Q: What does r2SCAN+rVV10 give for the reaction GeH4(g) → GeH3* + H* (dissociative adsorption) at the two atoms of one dimer (bare Si and bare Si) on H/Si(001)-(2×1), H-covered everywhere but the reaction site (cell cross-section 2.36 nm² parallel to the surface)?
A: The d(Ge–Si) at the TS (bond formed) is 3.00 Å, the d(H–Si) at the TS (bond formed) is 1.60 Å, the TS bond length of the Ge–H bond that is cleaved is 1.80 Å and the lower bound on ν_imag at the transition state is 225 1/cm.